Calculated properties

Ca₆N₃I₂Cl in P3̄m1 | r2SCAN | shear elastic modulus: 38 GPa | tensile modulus: 95 GPa
Tb₃AlS₆ in Cmc2₁ | r2SCAN+rVV10 | shear elastic modulus: 34 GPa | tensile modulus: 89 GPa
CsLa₃Te₄ in P6₃/mmc | r2SCAN+rVV10 | shear elastic modulus: 18 GPa | tensile modulus: 47 GPa
iron(II) titanate in P1̄ | r2SCAN+U | shear elastic modulus: 67 GPa | tensile modulus: 178 GPa
SrGe₂O₅ in Pbam | r2SCAN | shear elastic modulus: 82 GPa | tensile modulus: 210 GPa
maslovite (BiPtTe) | r2SCAN+rVV10 | shear elastic modulus: 39 GPa | tensile modulus: 104 GPa
Tb2Cr2C3 in C2/m | r2SCAN | shear elastic modulus: 75 GPa | tensile modulus: 193 GPa
Ti₂Si in I4/mcm | PBEsol | shear elastic modulus: 106 GPa | tensile modulus: 257 GPa
CsAgNpS₃ in Cmcm | r2SCAN+rVV10 | shear elastic modulus: 23 GPa | tensile modulus: 58 GPa
calcium manganite in R3̄ | r2SCAN+U | shear elastic modulus: 66 GPa | tensile modulus: 173 GPa
Ba6BiP3 in P21/m | r2SCAN+rVV10 | shear elastic modulus: 12 GPa | tensile modulus: 31 GPa
Y₂SnSb in Cmcm | r2SCAN+rVV10 | shear elastic modulus: 38 GPa | tensile modulus: 96 GPa
BiInS₂ in P2₁/m | r2SCAN+rVV10 | shear elastic modulus: 16 GPa | tensile modulus: 43 GPa
gamma-brass Au₅Cd₈ | r2SCAN | shear elastic modulus: 33 GPa | tensile modulus: 88 GPa
Gd₂Ni₂Cl in P6₃/mmc | r2SCAN+rVV10 | shear elastic modulus: 19 GPa | tensile modulus: 53 GPa
InAl₂N₃ in Cmc2₁ | PBEsol | shear elastic modulus: 95 GPa | tensile modulus: 242 GPa